formula; system; functional; remark; result
silanol-terminated SiO2(101) in the α-cristobalite structure, αOH = 4.9 OH/nm² (single silanols only); "reaction Hf-O-H* + SiH(NMe2)3 → Hf-O-SiH(NMe2)2* + HNMe2 (next cycle's ligand exchange; following O-H* + HfCl4 → O-HfCl3* + HCl and then O-HfCl3* + H2O → O-HfCl2(OH)* + HCl and then O-HfCl2(OH)* + H2O → O-HfCl(OH)2* + HCl and then O-HfCl(OH)2* + H2O → O-Hf(OH)3* + HCl; the grafted Hf is bonded to one O and one OH of the surface), surface cell area 1.63 nm²"; HSE06-D3(BJ)//r2SCAN+rVV10; r2SCAN+rVV10 missed its lab check on barriers; "Ea (relative to the adsorbed state) 0.67 eV; apparent barrier referenced to separated reactants -0.50 eV; ΔE‡_rev (adsorbed products) 1.14 eV; overall reaction barrier, maximum energy rise from any state to a subsequent state, including product desorption 0.67 eV"
RhI2* ⟶ RhI* + I* at the Si-terminated (011) facet of RhSi (MnP structure type, lattice constants b < a < c); -; rev-vdW-DF2; -; "r(Rh···I) of the scissile bond in the transition structure 3.63 Å; magnitude of the TS imaginary frequency with the slab atoms held fixed 29 cm^-1; net charge on the adsorbate at the saddle point (Bader partitioning) -1.19 e; zero-point energy correction to the forward activation energy -0.01 eV"
clean TiN(100); reaction benzaldehyde → C7H6O* (in which its C bonds to the surface's N), in-plane cell area 1.16 nm², pressure of the gas 10 Pa; transition-state theory on r2SCAN+rVV10; "this method missed its lab check on sticking probabilities; the product can fall back, so it assumes a further step that takes 1 s"; "log10 of the site-normalized net reaction rate in s⁻¹ at 150 °C, with competing channels neglected -11.1; log10 of the site-normalized net reaction rate in s⁻¹ at 250 °C, with competing channels neglected -9.0; log10 of the site-normalized net reaction rate in s⁻¹ at 350 °C, with competing channels neglected -7.6; log10 of the site-normalized net reaction rate in s⁻¹ at 450 °C, with competing channels neglected -6.6"
clean Cu(111); O atom (bonded to H and C) of intact adsorbed acetic acid, coverage = 1.14/nm2; PBEsol ΔSCF on r2SCAN+rVV10 geometries; -; binding energy Eb of the oxygen 1s level with respect to the Fermi energy after calibration to one experimental line 533.43 eV
peroxide O-O bond arising from self-trapping of holes (net charge +2) in low-density InGaZnO4 glass (ρ = 5.24 g·cm⁻³); on atoms no more than a few Å from an O site at the VB top that originally had 2.06 Å, 2.08 Å and 2.09 Å bonds to In; hybrid DFT (HSE06); "a learned potential made the glass; not checked against measurements, and a related check on crystals missed; one site in one model; includes a lasting rearrangement of the glass"; "Ec − ε(+2/0) 1.58 eV; ε(+2/0) − Ev 0.78 eV"
amorphous In-Ga-Zn oxide (In:Ga:Zn = 1:3:6); "In atom (with a share of the trapped electrons; neighbours O at 2.09, 2.18, 2.32, 2.57 and 2.61 Å; nearest metal Zn at 2.78 Å; 1.91 Å from the defect) at an O vacancy (charge 0; the missing O was bonded to 1 In and 2 Zn; nearest metals Zn at 1.6 Å, Zn at 1.7 Å, In at 1.9 Å, Zn at 3.0 Å and Zn at 3.0 Å)"; DFT (r2SCAN); a learned potential made the glass; gain ΔNs in sphere-integrated s-state occupation, referenced to the same atom in the defect-free system 0.08
hydrolysis of the Hf–N bond by liquid water in the Hf(OH)3-NHHf(OH)3 cluster model of an oxidized hafnium nitride surface; hydrolyzed in pure water, 3 more waters included explicitly; LC-ωPBE-D3(BJ)/SMD//B3LYP-D4; "this method missed its lab check; the metal has fewer neighbors than in many solids, so may react far more easily than its film; the metal may hold too few waters; ωB97M-V's barriers on metals are below measured ones; forms with a further bridge, which can be much lower, were left out"; "Gibbs energy of activation at 25 °C taken as the largest increase from the reactants or any preceding minimum 51.1 kJ mol⁻¹; log₁₀(k_TST/s⁻¹) per bond (pure H₂O, 25 °C) 3.8"
the reaction Cu(hfac)2(g) + 4 AlH3(N(CH3)3)(g) → CuAl2(s) + 2 AlH2(hfac)(g) + 4 N(CH3)3(g) + 4 H2(g); hfac: hexafluoroacetylacetonate; ωB97M-V with measured sublimation enthalpies and rev-vdW-DF2's formation energy of the solid; this method missed its lab check; enthalpy of reaction at 298 K -2.87 eV